First-principles data

## CaMg8Ga4 [I4/mmm]
r²SCAN results
atomic volume: 20.9 A^3/atom

## Ca2Ir2GeSi [No. 99]
r²SCAN results
atomic volume: 20.0 A^3/atom